formula; symmetry; system; method; remark; result
(110) Ag3Cu2 surface; I4/mmm; 4.0 Å thick film; r²SCAN; -; surface energy 1.2 J m-2
Al4GaSb3Se3; Pmm2; -; PET-OMat-S (machine-learned potential); -; heat of formation -0.4 eV/atom
2H-tantalum disulfide; -; Ta-site Sn (Sn(Ta)), sublattice concentration 1/8; r²SCAN; doubtful: it includes the strain energy of another functional's geometry; energy of substitution 4.2 eV
(010) FeBi2SnO6 surface; P21/c; 6.0 Å thick film; GGA-PBEsol; -; surface energy 0.7 J m-2
2H-MoSSe; P63mc; free-standing 2D crystal, 1-layer slab; LDA; doubtful; ionization potential 6.3 eV
In6Ga2PNAs6; P1; -; r²SCAN; -; mean nearest-neighbour (NN) distance of phosphorus for a coordination number of 4 2.526 Å
FeCo3Si4; R3; neutral Fe-site vacancy (V(Fe)), supercell of 32 atoms; GGA-PBEsol; doubtful; total spin magnetic moment of the cell 1.258 μB
(11-20) Ba2RhNi surface; R3m; 4.2 Å thick film; r²SCAN; -; workfunction 2.3 eV
AtBr2Cl; Cmc21; -; HSE06+D3(BJ); -; heat of formation -0.5 eV/atom
Sc4AsTe4; I4/m; -; r²SCAN; -; theoretical energy band gap 0.0 eV
LiVN2; I-42d; -; r2SCAN+D3(BJ)-ATM; -; "theoretical largest eigenvalue gap in the neighborhood of the Fermi level 1.646 eV; theoretical electronic gap between occupied and empty levels 1.646 eV"
δ-WN; P-6m2; -; r2SCAN-L; -; electronic density of states near the Fermi level (within about 0.4 eV) 0.540 states/eV per atom